{"formula": "Sc5Sn4", "sg": "P63/mcm", "xc": "r2SCAN", "electronic density of states N(EF) with SO coupling [per eV per atom]": 0.66}